When cubic ordered Sn0.5Si0.5O2 [F-43m] is calculated with GGA-PBEsol, the isotropic Poisson ratio (VRH) is 0.406, the isotropic aggregate VP is 7.311 km/s, the transverse acoustic velocity vT in polycrystalline form is 2.907 km/s and the Debye temperature from elastic wave velocities is 347.9 K.

When L21 TaRu2Al is calculated with r2SCAN+rVV10, the isotropic Poisson ratio (VRH) is 0.260, the isotropic aggregate VP is 6.311 km/s, the transverse acoustic velocity vT in polycrystalline form is 3.596 km/s and the Debye temperature from elastic wave velocities is 488.2 K.

When cubic GeTiO4 [F-43m] is calculated with r²SCAN, the isotropic Poisson ratio (VRH) is 0.405, the isotropic aggregate VP is 7.963 km/s, the transverse acoustic velocity vT in polycrystalline form is 3.187 km/s and the Debye temperature from elastic wave velocities is 378.2 K.

We ran GGA-PBE on TaGe [Fm-3m] and found that its isotropic Poisson ratio (VRH) is 0.321, its isotropic aggregate VP is 4.487 km/s, its transverse acoustic velocity vT in polycrystalline form is 2.304 km/s and its Debye temperature from elastic wave velocities is 292.3 K.